{"compound": "IrZn2Ge", "space_group": "P63/mmc", "method": "r2SCAN", "lattice parameter along the a axis [Å]": 4.155, "length of lattice vector c [Å]": 8.249, "D_calc [g/cc]": 10.65, "mean distance to the closest neighbouring atom [Å]": 2.519, "shortest interatomic distance [Å]": 2.399}
{"compound": "Sc6Ge2PS3", "space_group": "P-1", "system": "Se substituting for S (site 1 of 2), 1 in 9", "method": "LDA", "remark": "doubtful: it includes the strain energy of another functional's geometry", "energy of substitution [eV]": 0.81}